[PBEsol ΔSCF on r²SCAN+rVV10 geometries] α-cristobalite SiO2(101) with 4.9 single silanols per nm², O atom (in C10H10LaO3; bonded to 2 O) of the adsorbed product of the step O-La(C5H5)2* + O3 → O-La(C5H5)(C5H5O3)* (earlier: LaCp3 binds at O-H and loses Cp as CpH), coverage 0.61 per nm² (remark: its lab check passed, but had no case like this; the product may have lower forms; less sure, as electrons probably drifted into a level that the hole pulls down): O 1s core ionization energy (relative to the vacuum level of the surface with no adsorbate, calibrated using one experimental peak) = 539.36 eV, ΔEB(O 1s) relative to the substrate line = 1.42 eV
[HSE06 ΔSCF on r²SCAN+rVV10 geometries] clean monoclinic HfO2(001) surface, O atom (bonded to C, and to Hf of the surface) of intact adsorbed HCOOH, surface concentration Γ = 0.95 nm⁻² (remark: its lab check passed, but had no case like this; the surface is metastable, as it has a lower form; at best metastable, as a reacted form is lower; a bond of the surface opens): O 1s core ionization energy (relative to the vacuum level of the surface with no adsorbate, calibrated using one experimental peak) = 537.39 eV, ΔEB(O 1s) relative to the substrate line = 1.34 eV
[r²SCAN ΔSCF on r²SCAN+rVV10 geometries] (0001)-oriented α-Al2O3 with its surface hydroxylated to 15.3 bridging OH per nm², surface O atom (bonded to H and 2 Al, and to Ir of the adsorbate; donating an H bond to O; 0.1 Å above the adsorbate-free surface's top heavy atom; one of 2 alike) beside the adsorbed product of the step O-H* + Ir(acac)3 → O-Ir(acac)2* + Hacac, surface concentration Γ = 0.73 nm⁻² (remark: its lab check passed, but had no case like this; the product may have lower forms): O 1s core ionization energy (relative to the vacuum level of the surface with no adsorbate, calibrated using one experimental peak) = 536.12 eV, ΔEB(O 1s) relative to the substrate line = 1.88 eV, initial-state term of ΔEB(O 1s) relative to the substrate line = 1.73 eV, O 1s final-state shift vs. the substrate line = 0.15 eV
[PBEsol ΔSCF on r²SCAN+rVV10 geometries] clean 4H-SiC(11-20) surface, O atom (bonded to 3 Si of the surface) of adsorbed atomic O, surface concentration Γ = 0.93 nm⁻² (remark: a bond of the surface opens): O 1s core ionization energy (relative to the vacuum level of the surface with no adsorbate, calibrated using one experimental peak) = 537.83 eV
[r²SCAN ΔSCF on r²SCAN+rVV10 geometries] adsorbate-free (100) surface of Si0.5Ge0.5 with p(2×2)-ordered tilted dimers, O atom (bonded to O, and to Ge of the surface) of intact adsorbed O3, surface concentration Γ = 0.82 nm⁻² (remark: one random arrangement of the alloy; at best metastable, as a reacted form is lower; less sure, as electrons probably drifted into a level that the hole pulls down): O 1s core ionization energy (relative to the vacuum level of the surface with no adsorbate, calibrated using one experimental peak) = 536.71 eV
[r²SCAN ΔSCF on r²SCAN+rVV10 geometries] bare monoclinic ZrO2(-111), surface O atom (bonded to 2 Zr, and to Si of the adsorbate; 0.1 Å above the adsorbate-free surface's top heavy atom) beside intact adsorbed SiH2Cl2, coverage 0.75 per nm² (remark: its lab check passed, but had no case like this; at best metastable, as a reacted form is lower): O 1s core ionization energy (relative to the vacuum level of the surface with no adsorbate, calibrated using one experimental peak) = 535.83 eV, ΔEB(O 1s) relative to the substrate line = 0.68 eV, initial-state term of ΔEB(O 1s) relative to the substrate line = 0.04 eV, O 1s final-state shift vs. the substrate line = 0.64 eV
[RPBE ΔSCF on r²SCAN+rVV10 geometries] clean (111) surface of platinum, O atom (in OH; bonded to H, and to Pt of the surface; accepting an H bond from O) of reacted H2O2 (split into 2 × OH (on Pt)), surface concentration Γ = 0.94 nm⁻² (remark: other products may be lower): EB(O 1s) (EF = 0, calibrated to one experimental line) = 529.97 eV
[PBEsol ΔSCF on r²SCAN+rVV10 geometries] hydroxylated hexagonal La2O3(0001) with a surface OH concentration of 10.0 × 10¹⁴ cm⁻², surface O atom (bonded to 3 La, and to B of the adsorbate; 0.8 Å below the adsorbate-free surface's top heavy atom) beside reacted B2H6 (rearranged), surface concentration Γ = 0.83 nm⁻² (remark: its lab check passed, but had no case like this; one of several forms of this termination; the surface is metastable, as it has a lower form; other products may be lower; a little less sure, as it converged slowly): O 1s core ionization energy (relative to the vacuum level of the surface with no adsorbate, calibrated using one experimental peak) = 533.96 eV
[r²SCAN ΔSCF] orthorhombic Hf0.5Zr0.5O2 between TiN(111) electrodes with 5.6 more O per nm², O atom (bonded to 1 Hf at 2.10 Å, 2 Zr at 2.10 to 2.19 Å and 1 Mg at 2.11 Å; bonded to the added Mg; 3.8 Å into the orthorhombic Hf0.5Zr0.5O2 from the electrode's outer plane that the polarization points towards) at Mg on Hf's site (3.0 Å into the orthorhombic Hf0.5Zr0.5O2 from the electrode's outer plane that the polarization points towards) in a stack (remark: atoms' shifts narrowly missed their lab check; one small model of the interface; the oxide has a head-to-head domain wall; the oxide's binding energies are probably too high): O 1s core-electron binding energy (CEBE) from the Fermi level, with one-line calibration to experiment = 531.64 eV
[r²SCAN ΔSCF on r²SCAN+rVV10 geometries] clean AlN(10-10), O atom (in C6O5W; bonded to C; 5.1 Å above the adsorbate-free surface's top heavy atom) of reacted W(CO)6 (split into C6O5W (on Al and N) and O (on Al)), surface concentration Γ = 1.08 nm⁻² (remark: its lab check passed, but had no case like this; other products may be lower; less sure, as electrons probably drifted into a level that the hole pulls down): O 1s core ionization energy (relative to the vacuum level of the surface with no adsorbate, calibrated using one experimental peak) = 538.73 eV
[HSE06 ΔSCF on r²SCAN+rVV10 geometries] amorphous Ta2O5 with 4.7 OH per nm², surface O atom (bonded to 2 H and Ta; donating an H bond to O; 2.3 Å below the adsorbate-free surface's top heavy atom) beside the adsorbed product of the step O-Zr(C5H5)(NMe2)2* + H2O → O-Zr(C5H5)(NMe2)(OH)* + HNMe2 (earlier: ZrCp(NMe2)3 binds at O-H and loses NMe2 as HNMe2), coverage 0.79 per nm² (remark: its lab check passed, but had no case like this; one small patch, and a learned potential made the glass; the surface is metastable, as it has a lower form; the product may have lower forms): O 1s core ionization energy (relative to the vacuum level of the surface with no adsorbate, calibrated using one experimental peak) = 538.87 eV, ΔEB(O 1s) relative to the substrate line = 3.56 eV
[r²SCAN ΔSCF on r²SCAN+rVV10 geometries] hydroxylated (0001) slab of wurtzite ZnO (bridging OH: 5.6 nm⁻²), surface O atom (bonded to H and Zn; accepting 2 H bonds from O; 0.6 Å above the adsorbate-free surface's top heavy atom) beside intact adsorbed H2O, surface concentration Γ = 0.92 nm⁻² (remark: the slab has an unscreened polarization field; the slab's own field lowers the top's lines by roughly 0.2 eV against the substrate's; a bond of the surface opens): O 1s core ionization energy (relative to the vacuum level of the surface with no adsorbate, calibrated using one experimental peak) = 534.23 eV, ΔEB(O 1s) relative to the substrate line = 0.96 eV, initial-state term of ΔEB(O 1s) relative to the substrate line = -0.39 eV